Simulation summary

| compound | symmetry | case | method | mean NN distance [angstrom] | z_max − z_min of the slab's atomic positions [angstrom] | smallest interatomic separation [angstrom] |
|---|---|---|---|---|---|---|
| (100)-oriented Ti2Ni2GeSi surface | Pmn21 | 3.6 Å film | LDA | 2.305 | 2.514 | 2.181 |
| (100)-oriented alpha-Pt2Si surface | - | 7.9 Å film | PBEsol | 2.431 | 5.996 | 2.407 |